Calculations on Cu diffusion along the Σ13 (510)[001] symmetric tilt grain boundary in fcc Al with DFT-r2SCAN (remark: this method missed its lab check; may depend on the cell's width) yield a barrier to copper migration by an interstitial or interstitialcy mechanism along [1-50] of 1.58 eV.